Calculated properties

crystal  symmetry  system  functional  result
Bi4Se2S  #166  P = 3 GPa  rVV10  DOS within ~0.2 eV of EF 0.116 states/eV per atom
IrPdHf2  Fm-3m  -  r2SCAN  DOS within ~0.2 eV of EF 0.727 states/eV per atom; average Fermi velocity 4.952 10⁵ m/s; direction-averaged Drude plasma frequency 5.399 eV; (ρλ)_avg over directions 8.666 10⁻¹⁶ Ω m²